crystal & symmetry & system & theory & computed max. energy gap near E$_F$ [eV] & computed energy separation between the highest filled and lowest empty states [eV] \\
\hline
Cu$_2$Ga$_2$STe$_3$ & #5 & Hg at the Cu position, 1 in 8 & HSE06 & 1.071 & 0.000 \\